Simulation summary

r²SCAN+rVV10 predicts that Nb6InSn (space group Pm-3) (-2% uniaxial strain along [001]) (remark: doubtful) has a strain energy Es of 2.992 meV per atom. DFT (r2SCAN) predicts that NaCaLaBr6 (space group P3) (-1.5% biaxial strain in the (11-20) plane) has a strain energy Es of 2.037 meV per atom and an average in-plane stress (tensile positive) of -0.769 GPa. DFT (r2SCAN) predicts that BeO (space group P42/mnm) (-1% uniaxial strain along [001]) has a strain energy Es of 1.063 meV per atom and a uniaxial tensile stress (negative in compression) of -4.432 GPa. MACE-MPA-0 (machine-learned potential) gives Ca2Cu2AsSb (space group P-6m2) (+2.4% equibiaxial strain in (10-10)) a strain energy Es of 7.730 meV per atom and an average in-plane stress (tensile positive) of 2.243 GPa. DFT (r2SCAN) predicts that K2NaInI4 (space group P2/m) (uniaxial strain ε = +0.75% along [010]) has a strain energy Es of 0.094 meV per atom and a uniaxial tensile stress (negative in compression) of 0.095 GPa. DFT (PBEsol) predicts that GaAl2As2Sb (space group I-4m2) (uniaxial strain ε = +0.75% along [100]) has a strain energy Es of 0.392 meV per atom and a uniaxial tensile stress (negative in compression) of 0.700 GPa. MS1 predicts that low-pressure Mg3BN3 (+1.5% equibiaxial strain in (0001)) has a strain energy Es of 3.349 meV per atom and an average in-plane stress (tensile positive) of 3.146 GPa. DFT (PBEsol) gives CuBiW2O8 (space group P1) (+1% equibiaxial strain in (001)) a strain energy Es of 1.470 meV per atom and an average in-plane stress (tensile positive) of 1.768 GPa. DFT (PBEsol) gives LiAuH2 (space group R-3m) (-2% uniaxial strain along [11-20]) a strain energy Es of 0.782 meV per atom and a uniaxial tensile stress (negative in compression) of -1.082 GPa. DFT-LDA gives Zn4S2SeTe (space group Pm) (uniaxial strain ε = +1.6% along [100]) a strain energy Es of 2.026 meV per atom and a uniaxial tensile stress (negative in compression) of 1.895 GPa. PET-MAD-S 1.6+D3(BJ) (machine-learned potential) gives AgCuGa2Te3S (space group Cm) (+3% biaxial strain in the (001) plane, other dimensions held) a strain energy Es of 16.23 meV per atom and an average in-plane stress (tensile positive) of 3.131 GPa. DFT-LDA predicts that InS (space group R-3m) (+1.5% [11-20]/[0001] shear strain) has a strain energy Es of 0.239 meV per atom and a stress in shear of 0.198 GPa. DFT (r2SCAN) gives Cd2Si2PSbAs2 (space group C2) (uniaxial strain ε = +2% along [010]) a strain energy Es of 2.032 meV per atom and a uniaxial tensile stress (negative in compression) of 1.338 GPa. DFT (PBEsol) gives In2AlP2As (space group I-4m2) (+1.6% equibiaxial strain in (001)) a strain energy Es of 3.499 meV per atom and an average in-plane stress (tensile positive) of 1.424 GPa. rSCAN gives AlP (space group P42/mnm) (+1.5% biaxial strain in the (100) plane) a strain energy Es of 4.156 meV per atom and an average in-plane stress (tensile positive) of 2.135 GPa. EAM (force field) gives TiCu3 (space group Pmmn) (-0.5% uniaxial strain along [100]) a strain energy Es of 0.179 meV per atom and a uniaxial tensile stress (negative in compression) of -0.906 GPa. WC predicts that zinc-blende GaN (space group F-43m) (+2.25% [111] uniaxial strain, lateral dimensions fixed) has a strain energy Es of 6.852 meV per atom and a uniaxial tensile stress (negative in compression) of 8.419 GPa. DFT (r2SCAN) predicts that HgCd4SeTe4 (space group R3m) (+0.75% equibiaxial strain in (0001)) has a strain energy Es of 0.874 meV per atom and an average in-plane stress (tensile positive) of 0.546 GPa. DFT-LDA predicts that Ag2HgGeTe4 (space group I-4) (+1.5% equibiaxial strain in (001)) has a strain energy Es of 1.665 meV per atom and an average in-plane stress (tensile positive) of 0.606 GPa. revTPSS predicts that TiSi4C5 (space group I-4) (+3.6% equibiaxial strain in (001)) has a strain energy Es of 24.92 meV per atom and an average in-plane stress (tensile positive) of 9.982 GPa. r²SCAN+D3(BJ) gives AgNCO (space group P21/m) (+1% equibiaxial strain in (001)) a strain energy Es of 0.257 meV per atom and an average in-plane stress (tensile positive) of 0.286 GPa. r²SCAN+D3(BJ)-ATM predicts that Rb2CdF4 (space group I4/mmm) (+1.6% equibiaxial strain in (001)) has a strain energy Es of 2.614 meV per atom and an average in-plane stress (tensile positive) of 1.312 GPa. DFT (r2SCAN) predicts that NaCuC2 (space group P4/mmm) (-0.5% uniaxial strain along [100]) has a strain energy Es of 0.055 meV per atom and a uniaxial tensile stress (negative in compression) of -0.208 GPa. DFT (r2SCAN) gives NaMg2AlS4 (space group I-42m) (-2.4% equibiaxial strain in (100)) a strain energy Es of 5.614 meV per atom and an average in-plane stress (tensile positive) of -1.697 GPa. r²SCAN-L gives Ba2LaTaO6 (space group R-3) (+0.8% uniaxial strain along [1-100]) (remark: doubtful: a reported test of magnetic order or of stability may not show what is said of it) a strain energy Es of -0.565 meV per atom. DFT (PBEsol) gives RbK2LaBr6 (space group R3) (+1% equibiaxial strain in (0001)) a strain energy Es of 0.473 meV per atom and an average in-plane stress (tensile positive) of 0.188 GPa. DFT (PBEsol) predicts that beta-Si3N4 (space group P63/m) (-2.25% [11-20] uniaxial strain, lateral dimensions fixed) has a strain energy Es of 6.796 meV per atom and a uniaxial tensile stress (negative in compression) of -9.274 GPa. PET-OMat-S (machine-learned potential) gives rhombohedral LaAlO3 (space group R-3c) (-1.2% uniaxial strain along [1-100]) a strain energy Es of 0.429 meV per atom and a uniaxial tensile stress (negative in compression) of -2.368 GPa. SevenNet-l3i5 (machine-learned potential) predicts that HfMoSi2C4 (space group P3m1) (+2% equibiaxial strain in (0001)) has a strain energy Es of 11.87 meV per atom and an average in-plane stress (tensile positive) of 7.268 GPa. PET-MAD-S 1.6+D3(BJ) (machine-learned potential) predicts that 2H-CrS2 (+5.4% [11-20]/[0001] shear strain) has a strain energy Es of 1.624 meV per atom and a stress in shear of 0.477 GPa. MACE-MPA-0+D3(BJ) (machine-learned potential) gives Ga3NP2 (space group Imm2) (+0.8% equibiaxial strain in (001)) a strain energy Es of 0.706 meV per atom and an average in-plane stress (tensile positive) of 0.833 GPa. r²SCAN+rVV10 predicts that β-cristobalite SiO2 (space group I-42d) (+1% uniaxial strain along [110]) has a strain energy Es of -0.081 meV per atom and a uniaxial tensile stress (negative in compression) of 0.510 GPa.